DFT results

gaseous MoCl3(OtBu)⁻, quartet, anion of: (tert-butoxo)trichloromolybdenum by ωB97X-D3(BJ) -> maximum Hirshfeld N_α − N_β on one Cl atom 0.14, sum of Hirshfeld atomic spin populations over the tert-butoxido ligand 0.14
gaseous GeCl3(NCO)⁺, doublet, cation of: trichloro(isocyanato)germane by ωB97X-D3(BJ) -> maximum Hirshfeld N_α − N_β on one Cl atom 0.07, Hirshfeld spin population on the isocyanato ligand 0.91
gaseous SbCl2I⁺, doublet, cation of: dichloroiodoantimony by ωB97X-D3(BJ) -> maximum Hirshfeld N_α − N_β on one Cl atom 0.23, Hirshfeld atomic spin population of iodine 0.77
gaseous MoCl5(SMe2)⁻, triplet, anion of: pentachloro(dimethyl sulfide)molybdenum by ωB97X-D3(BJ) -> maximum Hirshfeld N_α − N_β on one Cl atom 0.10, Hirshfeld spin population on the dimethyl sulfide ligand 0.02
gaseous TaCl3(NEtMe), name: trichloro(ethylmethylamido)tantalum by ωB97X-D3(BJ) -> maximum Hirshfeld N_α − N_β on one Cl atom 0.06, Hirshfeld spin population on the NEtMe ligand 0.05
gaseous SnCl3(OPh)⁻, doublet, anion of: trichloro(phenoxo)tin by ωB97X-D3(BJ) -> maximum Hirshfeld N_α − N_β on one Cl atom 0.22, Hirshfeld spin population on the phenoxo ligand 0.03
gaseous TaCl5(C2H4)⁻, doublet, anion of: pentachloro(ethylene)tantalum by ωB97X-D3(BJ) -> maximum Hirshfeld N_α − N_β on one Cl atom 0.07, Hirshfeld spin population on the ethylene ligand 0.21
gaseous TiCl3(acac)⁻, doublet, anion of: (acetylacetonato)trichlorotitanium by ωB97X-D3(BJ) -> maximum Hirshfeld N_α − N_β on one Cl atom 0.04, Hirshfeld spin population on the acetylacetonato ligand 0.04